DFT results

TiBr* → Ti* + Br* on Al-terminated γ-TiAl(110)
functional: rev-vdW-DF2
transition-state Ti–Br bond length for the bond being broken: 4.16 angstrom
magnitude of the TS imaginary frequency with the slab atoms held fixed: 19 cm-1
net adsorbate charge at the transition state from Bader analysis: -0.25 e
ZPE correction to the forward barrier: -0.01 eV

reaction TiBr4* + Si* → TiBr3* + SiBr* on Si-terminated C54-TiSi2(111)
functional: rev-vdW-DF2
remark: the barrier may be too low, as DFT didn't follow the whole path
transition-state Ti–Br bond length for the bond being broken: 2.56 angstrom
transition-state Br–Si distance for the bond being formed: 2.84 angstrom
magnitude of the TS imaginary frequency with the slab atoms held fixed: 52 cm-1
net adsorbate charge at the transition state from Bader analysis: -1.00 e
ZPE correction to the forward barrier: -0.01 eV